{"compound": "Fe8Pt2NiPd", "space_group": "C2/m, no. 12", "method": "PET-OMat-S (machine-learned potential)", "shear modulus (VRH average) [GPa]": 27.99, "Hill Young's modulus EH [GPa]": 79.21, "max. Γ phonon freq. (computed cell) [cm⁻¹]": 269.8, "mixing energy relative to Fe4PtNi and Fe4PtPd in the Cmmm structure [meV/atom]": 10.47, "νH": 0.415, "longitudinal acoustic velocity (polycrystalline average) [km s⁻¹]": 4.229}
{"compound": "BaSr2In3", "space_group": "P4/mmm, no. 123", "method": "PET-OMat-S (machine-learned potential)", "remark": "doubtful: it relaxed to a cell whose proportions differ from the given one's by over 8%", "shear modulus (VRH average) [GPa]": 14.42, "Hill Young's modulus EH [GPa]": 37.27, "elastic stiffness constant C11 [GPa]": 38.73, "elastic stiffness constant C12 [GPa]": 21.30, "elastic stiffness constant C13 [GPa]": 27.59, "elastic stiffness constant C33 [GPa]": 40.62}
{"compound": "CsKCdPb", "space_group": "Ama2, no. 40", "method": "MACE-MPA-0+D3(BJ) (machine-learned potential)", "shear modulus (VRH average) [GPa]": 5.05, "Hill Young's modulus EH [GPa]": 13.26, "νH": 0.313}
{"compound": "Ti3Te", "space_group": "Pm-3n", "method": "PET-OMat-S (machine-learned potential)", "shear modulus (VRH average) [GPa]": 34.66, "Hill Young's modulus EH [GPa]": 93.63, "elastic stiffness constant C11 [GPa]": 180.2, "elastic stiffness constant C12 [GPa]": 66.51, "elastic stiffness constant C44 [GPa]": 24.61, "νH": 0.350}
{"compound": "ordered Ba0.5Ca0.5MgPH", "space_group": "Imma, no. 74", "method": "PET-OMat-S (machine-learned potential)", "shear modulus (VRH average) [GPa]": 22.53, "Hill Young's modulus EH [GPa]": 56.76, "max. Γ phonon freq. (computed cell) [cm⁻¹]": 964.6, "mixing energy relative to BaMgPH and CaMgPH in the P4/nmm structure [meV/atom]": 13.99, "νH": 0.260, "longitudinal acoustic velocity (polycrystalline average) [km s⁻¹]": 4.819}
{"compound": "Pt2Ni5Al7", "space_group": "P2/m, no. 10", "method": "SevenNet-l3i5 (machine-learned potential)", "shear modulus (VRH average) [GPa]": 30.12, "Hill Young's modulus EH [GPa]": 85.23, "νH": 0.415, "longitudinal acoustic velocity (polycrystalline average) [km s⁻¹]": 5.074, "transverse wave speed cT in a polycrystalline solid [km s⁻¹]": 1.934, "θD^el [K]": 278.9}
{"compound": "Sr2ZrPbO6", "space_group": "R3, no. 146", "method": "SevenNet-l3i5 (machine-learned potential)", "shear modulus (VRH average) [GPa]": 54.01, "Hill Young's modulus EH [GPa]": 140.3, "elastic stiffness constant C11 [GPa]": 226.9, "elastic stiffness constant C12 [GPa]": 103.4, "elastic stiffness constant C13 [GPa]": 74.19, "elastic stiffness constant C33 [GPa]": 136.4}
{"compound": "ordered CaPdAl2Si0.5Ge0.5", "space_group": "Amm2, no. 38", "method": "PET-MAD-S 1.6 (machine-learned potential)", "shear modulus (VRH average) [GPa]": 43.45, "Hill Young's modulus EH [GPa]": 110.9, "max. Γ phonon freq. (computed cell) [cm⁻¹]": 361.2, "mixing energy relative to CaPdAl2Ge and CaPdAl2Si in the I4mm structure [meV/atom]": -0.079, "νH": 0.276, "longitudinal acoustic velocity (polycrystalline average) [km s⁻¹]": 5.636}